DFT results

Formula & Case & Method & Remark & Result \\
\hline
amorphous SiO2 with 4.1×10¹⁴ OH/cm² & reaction O-H* + Ru(EtCp)2 → O-Ru(EtCp)* + EtCpH (Ru(EtCp)2 = bis(ethylcyclopentadienyl)ruthenium) at a full inhibitor layer of (dimethylamino)dimethyl(octyl)silane (bound by SiMe2(nOct)(NMe2) + H* → SiC10H23* + C2H7N; 2.8 per nm²), less one molecule per cell,, 1.45 nm² supercell & rev-vdW-DF2//r2SCAN+rVV10 & not checked against measurements; an unconfirmed saddle; one patch of a glass that a learned potential made; the reference layer relaxed to a lower form; the slab has a lower form & transition-state energy (relative to the separated reactants) 1.26 eV; activation barrier (from the adsorbed state) 2.08 eV \\
bare Ru(0001) surface & reaction Ru(EtCp)2 → C14H17Ru* + H* (by C-H scission; Ru(EtCp)2 = bis(ethylcyclopentadienyl)ruthenium) at a full inhibitor layer of 1-hexene (bound by BuCHCH2 → C6H11* + ½ H2; 4.4 per nm²), less one molecule per cell,, 1.57 nm² supercell & rev-vdW-DF2//r2SCAN+rVV10 & not checked against measurements; an unconfirmed saddle & transition-state energy (relative to the separated reactants) 0.01 eV; activation barrier (from the adsorbed state) 0.89 eV; shift of the transition-state energy by the inhibitor (inhibited less uninhibited surface, each at its best site) 1.85 eV \\
NH-covered TiN(111) with one group on every site that the next nitrogen layer would occupy & reaction Ru(dmbd)(CO)3 → Ru(dmbd)(CO)2* + CO (Ru(dmbd)(CO)3 = tricarbonyl(2,3-dimethylbutadiene)ruthenium), 0.93 nm² supercell & optB88-vdW//r2SCAN+rVV10 & r2SCAN+rVV10 missed its lab check on barriers; the saddle may be that of another motion & activation barrier (from the adsorbed state) 1.48 eV; transition-state energy (relative to the separated reactants) 0.71 eV \\
bare W(110) surface & reaction HfCp(NMe2)3 → Hf(C5H5)(NMe2)2* + NMe2* (HfCp(NMe2)3 = (cyclopentadienyl)tris(dimethylamido)hafnium) at a full inhibitor layer of 1-octanethiol (bound by OctSH → C8H17S* + ½ H2; 6.1 per nm²), less one molecule per cell,, 1.48 nm² surface unit cell, gas-phase pressure of 10 Pa & transition-state theory on optB88-vdW//r2SCAN+rVV10 & not checked against measurements; from a constrained structure, not a true saddle; the final products' energy is unknown; the inhibitors move aside, over an unknown barrier; with estimated vibrations & log10 of the net rate per site in s⁻¹, ignoring competing reactions (150 °C) -112.0; log10 of the net rate per site in s⁻¹, ignoring competing reactions (250 °C) -91.9; log10 of the net rate per site in s⁻¹, ignoring competing reactions (350 °C) -78.3 \\